[Boltzmann equation in PET-MAD, on a structure that the potential relaxed and DFT didn't] RuRh2Si4 (space group I41/a), temperature: 300: directionally averaged lattice contribution to the thermal conductivity at 300 K (MLFF + BTE) = 9.27 W/m-K, lattice thermal conductivity (LTC) along the highest-LTC direction, MLFF-based BTE, 300 K = 9.74 W/m-K, Boltzmann-transport lattice thermal conductivity κ_l along the poorest-conducting direction at 300 K from a machine-learned force field = 9.04 W/m-K, anisotropy factor κ_lat(max)/κ_lat(min) at T = 300 K from the BTE with MLIP force constants = 1.08, isotropic average of κ_l at 300 K in the absence of isotopic disorder (MLFF-based Boltzmann transport calculation) = 9.35 W/m-K, average fractional linewidth Γ/ω at T = 300 K from the phonon BTE with an ML potential = 1.20 %